{"formula": "bare W(110)", "case": "HfCl4 adsorbed on a full inhibitor layer of benzotriazole (bound by benzotriazole → C6H5N3*; 2.0 per nm²), less one molecule per cell,, 1.48 nm² cell", "xc": "optB88-vdW//r2SCAN+rVV10", "remark": "not checked against measurements", "molecular adsorption energy (negative if bound) [eV]": -2.90}
{"formula": "clean Ru(0001) surface", "case": "(1-ethyl-1,4-cyclohexadiene)(ethylbenzene)ruthenium adsorbed on a full inhibitor layer of 3-hexyne (bound by hexyne → C6H9* + ½ H2; 3.2 per nm²), less one molecule per cell,, surface cell area 1.57 nm²", "xc": "rev-vdW-DF2//r2SCAN+rVV10", "remark": "not checked against measurements", "molecular adsorption energy (negative if bound) [eV]": -0.58}
{"formula": "amorphous SiO2 with 4.1 OH/nm²", "case": "HfCl4 adsorbed on a full inhibitor layer of CF3COOH (bound by CF3COOH + OH* → C2O2F3* + H2O; 3.4 per nm²), less one molecule per cell,, surface cell area 1.45 nm²", "xc": "r2SCAN+rVV10", "remark": "not checked against measurements; one patch of a glass that a learned potential made; the slab has a lower form", "molecular adsorption energy (negative if bound) [eV]": -0.96}
{"formula": "clean TiN(100)", "case": "tricarbonyl(cycloheptatriene)molybdenum adsorbed on a full inhibitor layer of butanethiol (bound by BuSH → C4H9S* + ½ H2; 5.6 per nm²), less one molecule per cell,, surface cell area 1.78 nm²", "xc": "r2SCAN+rVV10", "remark": "not checked against measurements; the reference layer relaxed to a lower form", "molecular adsorption energy (negative if bound) [eV]": -0.58}
{"formula": "amorphous Al2O3 with 7.2 OH/nm²", "case": "Mo(CO)6 adsorbed on a full inhibitor layer of CF3COOH (bound by CF3COOH + OH* → C2O2F3* + H2O; 3.6 per nm²), less one molecule per cell,, surface cell area 1.11 nm²", "xc": "optB88-vdW//r2SCAN+rVV10", "remark": "not checked against measurements; one patch of a glass that a learned potential made; the slab has a lower form", "molecular adsorption energy (negative if bound) [eV]": -1.17}
{"formula": "amorphous HfO2 with 6.7 OH/nm²", "case": "bis(ethylcyclopentadienyl)ruthenium adsorbed on a full inhibitor layer of acetic acid (bound by AcOH + OH* → C2H3O2* + H2O; 6.7 per nm²), surface cell area 1.19 nm²", "xc": "HSE06-D3(BJ)//r2SCAN+rVV10", "remark": "not checked against measurements; one patch of a glass that a learned potential made", "molecular adsorption energy (negative if bound) [eV]": -0.77}
{"formula": "clean Mo(110) surface", "case": "bis(ethylcyclopentadienyl)ruthenium adsorbed on a full inhibitor layer of acetic acid (bound by AcOH → C2H3O* + O* + ½ H2; 3.9 per nm²), less one molecule per cell,, surface cell area 1.54 nm²", "xc": "r2SCAN+rVV10", "remark": "not checked against measurements", "molecular adsorption energy (negative if bound) [eV]": -1.20}
{"formula": "O-Ru(CO)3(tmm·H)* on amorphous Ta2O5 (4.7 OH nm⁻²) formed by chemisorption of Ru(tmm)(CO)3 at a surface O-H site", "case": "H2 adsorbed, surface cell area 1.27 nm²", "xc": "ωB97M-V//r2SCAN+rVV10", "remark": "not checked against measurements; one patch of a glass that a learned potential made; the slab has a lower form", "molecular adsorption energy (negative if bound) [eV]": -0.38}
{"formula": "clean Cu(111) surface", "case": "tetrakis(dimethylamido)hafnium adsorbed on a full inhibitor layer of trichloro(propyl)silane (bound by Si(nPr)Cl3 → SiC3H7Cl2* + Cl*; 2.0 per nm²), surface cell area 1.48 nm²", "xc": "optB88-vdW//r2SCAN+rVV10", "remark": "not checked against measurements", "molecular adsorption energy (negative if bound) [eV]": -0.93}
{"formula": "a-Si3N4 with 4.3 NH2/nm² and 4.3 NH/nm²", "case": "Mo(CO)6 adsorbed on a full inhibitor layer of pivalic acid (bound by tBuCOOH + NH2* → C5H9O2* + NH3; 3.4 per nm²), less one molecule per cell,, surface cell area 1.16 nm²", "xc": "ωB97M-V//r2SCAN+rVV10", "remark": "not checked against measurements; one patch of a glass that a learned potential made; the slab has a lower form", "molecular adsorption energy (negative if bound) [eV]": -0.66}
{"formula": "amorphous TiO2 with 4.1 OH/nm²", "case": "tetrakis(dimethylamido)hafnium adsorbed on a full inhibitor layer of ethanol (bound by EtOH + OH* → C2H5O* + H2O; 4.1 per nm²), less one molecule per cell,, surface cell area 1.46 nm²", "xc": "rev-vdW-DF2//r2SCAN+rVV10", "remark": "not checked against measurements; one patch of a glass that a learned potential made", "molecular adsorption energy (negative if bound) [eV]": -1.35}
{"formula": "hydroxylated ZrO2(-111) in the monoclinic phase, with 4.5 bridging OH/nm²", "case": "acetylacetone (enol) adsorbed, surface cell area 1.33 nm²", "xc": "optB88-vdW//r2SCAN+rVV10", "remark": "not checked against measurements", "molecular adsorption energy (negative if bound) [eV]": -1.22}
{"formula": "4H-SiC(0001), with one OH on each top Si atom", "case": "bis(ethylcyclopentadienyl)ruthenium adsorbed, 0.98 nm² cell", "xc": "optB88-vdW//r2SCAN+rVV10", "remark": "not checked against measurements; on the hexagonally stacked one of this polytype's two terraces", "molecular adsorption energy (negative if bound) [eV]": -1.03}